Calculated properties

formula  space group  functional  remark  relative increase in electrical resistivity with temperature at 300 K [% per K]  77 K resistivity [micro-ohm cm]  resistivity of a 8 nm nanowire along the most favorable of the three axes at 300 K [micro-ohm cm]  electronic mean free path λ at T = 300 K weighted by contribution to the current [nm]  τ_Drude (300 K) [fs]  electronic part of the thermal conductivity at 300 K derived from the electrical resistivity via the W–F law [W/m·K]
AlNiHo  P-62m, #189  r2SCAN  -  0.36  7.0  28  3.4  7.1  18
GaInRh4Sc2  P4/mmm, #123  r2SCAN  -  0.37  1.3  39  41  59  80
L10 ZnPd  P4/mmm, #123  r2SCAN  -  0.35  0.71  12  31  23  190
BaLa2Te3  P-3m1  r2SCAN  -  0.34  12  75  6.4  12  13
GaNiNd  Pnma, #62  r2SCAN  -  0.35  16  100  2.8  7.8  8.8
Sc4GeSe3  I4/mmm, #139  r2SCAN  -  0.37  3.1  34  7.1  11  30
SnRh6Sb  Fm-3m, #225  PBEsol + SOC  -  0.36  5.1  50  4.2  10  22
SnAg3  Imm2, #44  PBEsol + SOC  -  0.34  1.7  17  15  12  94
HfCuSi2  P4/nmm  PBEsol + SOC  -  0.39  2.3  36  8.2  13  36
Pt4Ca2P3  I-4m2, #119  PBEsol + SOC  Its bands change steeply within kT of the Fermi level, as in a semimetal, so the values depend strongly on where the functional puts the bands' edges  0.34  95  340  1.3  1.8  1.8
Al2Ca3Si2  Immm, #71  r2SCAN  -  0.38  5.5  45  9.6  17  18
Bi2CuZr6  P-62m, #189  PBEsol + SOC  -  0.36  12  39  3.1  9.8  11
CuPt2Mg3La3  P-62m, #189  PBEsol + SOC  -  0.35  12  44  3.6  8.8  12
Li2PdGa  F-43m  r2SCAN  -  0.37  1.5  20  9.9  9.6  83
D022 Ni3Ta  -  r2SCAN  -  0.37  1.2  20  15  27  76
TiZnGaAl  Pmmm  r2SCAN  -  0.40  0.68  25  21  25  100
TaTiB2  Amm2, #38  r2SCAN  -  0.48  0.79  13  9.9  17  62
NiGe2 (nickel digermanide)  Fm-3m, #225  r2SCAN  -  0.36  1.9  19  9.6  9.9  64
shandite Sn2Ni3S2  -  r2SCAN  -  0.36  6.3  50  6.6  12  20
Ni2PdSb6  P-31m  r2SCAN  -  0.35  3.8  35  13  18  36
C15 Au2Na  -  PBEsol + SOC  -  0.34  2.0  32  18  18  80
Y4SiSe2S  P2/m, #10  r2SCAN  -  0.37  3.6  44  8.8  12  31
HfTiN2  R-3m  r2SCAN  -  0.41  2.4  29  3.5  4.4  33
SrYPt2As2  P63/mmc  r2SCAN  -  0.35  6.4  34  6.7  10  23